Computed values

Task: estimate the PBE0-D3(BJ) result for the gas-phase reaction Ir(C5Me5)(chd) → Ir(chd) + C5Me5 (chd: 1,3-cyclohexadiene).
Answer: shortest Ir-C distance to the leaving ligand in the reactant 2.165 Å, longest Ir-C distance to the leaving ligand in the reactant 2.244 Å, total Wiberg-Mayer bond order to the leaving ligand 1.37, Bader charge on the leaving ligand in the reactant -0.18 e and electronic dissociation energy to unrelaxed fragments 583 kJ/mol

Task: estimate the PBE0-D3(BJ) result for the gas-phase reaction Ir(hfac)(chd) → Ir(hfac) + chd (chd: 1,3-cyclohexadiene, hfac: hexafluoroacetylacetonato).
Answer: shortest Ir-C distance to the leaving ligand in the reactant 2.073 Å, longest Ir-C distance to the leaving ligand in the reactant 2.108 Å, total Wiberg-Mayer bond order to the leaving ligand 2.19, Bader charge on the leaving ligand in the reactant -0.04 e and electronic dissociation energy to unrelaxed fragments 642 kJ/mol